| Compound | Space group | Method | Conduction-band effective mass [m_0] |
|---|---|---|---|
| CuCNS | P63mc | r²SCAN | 0.76 |